{"formula": "CuGa₂Al₆", "sg": "No. 71", "xc": "r2SCAN", "formation enthalpy [eV per atom]": -0.03}
{"formula": "K4FeP2S8", "sg": "P-1", "xc": "r²SCAN+rVV10", "hole effective mass along [010] [m0]": 4.8, "effective mass of holes in a direction inclined at 3° to [101̄] [m0]": 35}
{"formula": "Ru₄Al₃P", "sg": "No. 47", "case": "Mössbauer signal from 99Ru nuclei", "xc": "r2SCAN", "⟨δ⟩ relative to Ru metal [mm/s]": -0.44}
{"formula": "C11H12CoN2O4", "sg": "P-1", "xc": "r²SCAN+rVV10 shifted to the HSE06 gap", "RI at 589 nm (vibration direction 50° from b)": 1.63, "RI at 589 nm (vibration direction 42° from b)": 1.69, "refractive index n at 24° from [100] (λ = 589 nm)": 1.73}